Formula & System & Theory & Remark & Binding energy (positive if bound) relative to interstitial H 7.3 Å into the bixbyite In2O3 (Fermi level at the VBM of bixbyite In2O3) [eV] & Binding energy (positive if bound) relative to interstitial H 7.3 Å into the bixbyite In2O3 (Fermi level at mid-gap of bixbyite In2O3) [eV] & Binding energy (positive if bound) relative to interstitial H 7.3 Å into the bixbyite In2O3 (Fermi level at the CBM of bixbyite In2O3) [eV] \\
\hline
W on In's site with added H near the interface of amorphous Al2O3 on bixbyite In2O3(001) & 6.6 Å into the bixbyite In2O3 from interface 1 & DFT (r2SCAN) & one site in one model; the passivant doesn't stay bonded at the defect; an unsure charge correction; not checked against measurements & -0.28 & -0.28 & -0.28 \\